{"formula": "(101)-oriented α-cristobalite SiO2 with a single-silanol surface concentration of 4.9 × 10¹⁴ cm⁻²", "case": "adsorbed product of the step O-WF5* + H2O → O-WF4(OH)* + HF (earlier: WF6 binds at O-H and loses F as HF), adsorption density 0.61 nm⁻²", "xc": "r2SCAN on r2SCAN+rVV10 geometries", "remark": "the product may have lower forms", "shift of the vacuum level by the adsorbate (relative to the adsorbate-free surface) [eV]": 0.39}
{"formula": "the gas-phase addition WO2Cl2 + NH3 → W(NH2O)(OH)Cl2", "xc": "ωB97M-V on a saddle from the learned potential OrbMol-v2", "remark": "not checked against measurements; DFT didn't confirm this saddle; strong spin-orbit coupling is left out", "transition-state electronic energy relative to the separated reactants (singlet path, step 1 of 2) [kJ/mol]": 367.1}
{"formula": "perovskite-type SrTiO3", "case": "(110) film clamped to the lattice of SrRuO3, space group Cc, pseudocubic axes a ≤ b", "xc": "GGA-PBEsol", "remark": "not checked against measurements; functionals disagree on how polar it is; omits the quantum motion that keeps real SrTiO3 non-polar", "mean polar displacement of Ti along a [Å]": 0.050, "mean polar displacement of Ti along b [Å]": 0.050, "mean polar displacement of Ti along c [Å]": 0.061}
{"formula": "Al(CH2CHCH2)I2 on the mixed aluminum/rhodium-terminated RhAl (110) surface", "xc": "detailed balance with unit sticking on rev-vdW-DF2", "remark": "this method missed its lab check on binding energies; some starts fell apart, so it may be short-lived", "log10 of the desorption rate constant in s⁻¹ (200 °C)": -17.7, "log10 of the desorption rate constant in s⁻¹ (300 °C)": -11.3, "log10 of the desorption rate constant in s⁻¹ (400 °C)": -6.9}
{"formula": "interstitial hydrogen close to the interface of a-HfO2 on 1L WS2", "case": "0.4 Å into the monolayer WS2 from interface 2, bonded to 1 O at charge +1, bonded to 1 Hf at charge -1", "xc": "TASK", "remark": "one site in one model; shallow levels aren't counted", "stable charge across the gap of monolayer WS2 [e]": 1}
{"formula": "interstitial O in amorphous In-Ga-Zn oxide (In:Ga:Zn = 1:3:6)", "case": "at a site where it rests at charge 0 as a peroxide ion, with O bonded to Ga at 2.25 Å, In at 2.27 Å, and O bonded to Ga at 1.92 Å, Zn at 2.03 Å, Zn at 2.27 Å", "xc": "HSE06 hybrid DFT", "remark": "a learned potential made the glass; not checked against measurements, and a related check on crystals missed; a single hole may be bound too weakly; one site in one model", "effective correlation energy U [eV]": -0.59}
{"formula": "SiFI2* dissociation to SiFI* + I* on Si-terminated PtSi(011) (cell axes ordered b < a < c)", "xc": "harmonic transition-state theory on RPBE//rev-vdW-DF2", "remark": "the saddle has no imaginary mode on a rigid slab", "log10 of the forward rate constant in s⁻¹ (200 °C)": 8.8, "log10 of the forward rate constant in s⁻¹ (300 °C)": 9.4, "log10 of the forward rate constant in s⁻¹ (400 °C)": 9.9, "log10 of the backward rate constant in s⁻¹ (300 °C, per site at unit coverages)": 7.1}
{"formula": "AlN in the NaCl (B1) structure with 6.25% silicon on the metal sites and compensating metal vacancies on 2.08% of them", "case": "unstressed, disorder represented by a single Al44Si3N48 quasirandom cell", "xc": "HSE06 on r2SCAN+rVV10 geometries", "remark": "not checked against measurements", "highest filled level relative to the wurtzite phase's (aligned at the anions) [eV]": -0.70, "lowest empty level relative to the wurtzite phase's (aligned at the anions) [eV]": 0.77}
{"formula": "the reaction CH2CH(C)O* → CHCH(C)O* + H* on Rh(211)", "xc": "harmonic transition-state theory on optB88-vdW//rev-vdW-DF2", "remark": "the same calculation in rev-vdW-DF2 missed its lab check on barriers", "log10 of the forward rate constant in s⁻¹ (200 °C)": 3.8, "log10 of the forward rate constant in s⁻¹ (300 °C)": 5.5, "log10 of the forward rate constant in s⁻¹ (400 °C)": 6.6, "log10 of the backward rate constant in s⁻¹ (300 °C, per site at unit coverages)": 6.5}
{"formula": "Au_2/hydroxylated α-Al2O3(0001) with 15.3 μ-OH per nm²", "case": "lowest total energy among the structures sampled, no cluster-surface reaction", "xc": "rev-vdW-DF2", "remark": "the same calculation in r2SCAN+rVV10 missed its lab check", "binding energy per atom against isolated adatoms (positive if bound) [eV]": 1.11, "energy to detach one atom as an isolated adatom [eV]": 2.21, "energy per atom relative to the bulk metal [eV]": 1.45, "binding energy per atom against free atoms (positive if bound) [eV]": 1.92}
{"formula": "B-doped 3C-SiC (F-43m) with 3.7% of the C sites substituted (1.8×10²¹ cm⁻³)", "case": "regularly spaced neutral dopants, constrained to the pristine r2SCAN cell, no SO coupling", "xc": "LAK on r2SCAN geometries", "remark": "not checked against measurements; its carriers are neither clearly free nor bound", "shift of the conduction band edge on doping (aligned at the host's cores) [eV]": 0.077, "spectral weight kept by the conduction band edge [%]": 99, "share of the conduction band edge on B [%]": 1.3, "spin splitting of the conduction band edge (minority minus majority) [eV]": 0.000}
{"formula": "the gas-phase dissociative ionization e⁻ + ReO3(NH2) → ReO2(NH2)⁺ + O + 2 e⁻", "xc": "ωB97M-V//ωB97X-D3(BJ)", "remark": "not checked against measurements", "thermochemical threshold energy at 0 K [eV]": 14.67}
{"formula": "free-standing ZrO2 slab (parent phase: monoclinic P21/c, orientation: (-111), cation layers: 6)", "case": "bare, doped with 1 Al for Zr and 1 interstitial H per 44 Å² cell, dopants in the second cation layer", "xc": "one-shot HSE06 on r2SCAN+rVV10 orbitals and geometries", "remark": "the same calculation in r2SCAN+rVV10 missed its lab check", "segregation energy from the film's middle (negative if favorable) [eV per Al]": -0.226}
{"formula": "Ru(0001), with a quarter layer of O in hcp hollows (2×2)", "case": "band of the symmetric Ru-O stretch of O bonded to three Ru (mixed with the motion of the slab's own bonds; 4 modes per cell), 1.0 nm² cell", "xc": "rev-vdW-DF2", "remark": "such values missed their lab check in r2SCAN+rVV10", "harmonic wavenumber (intensity-weighted mean) [cm-1]": 522}
{"formula": "vapor-phase B(OH)3 splitting into neutral B(OH)2 and OH fragments", "xc": "PBE0-D3(BJ)//ωB97X-D3(BJ)", "remark": "not checked against measurements", "bond dissociation energy at 0 K [eV]": 6.11}
{"formula": "diffusion of the Si self-interstitial along the Σ11 (113)[1-10] symmetric tilt grain boundary in fluorite NiSi2", "xc": "RPBE", "remark": "not checked against measurements", "migration barrier (along [1-10]) [eV]": 1.07, "migration barrier (along [33-2]) [eV]": 1.53}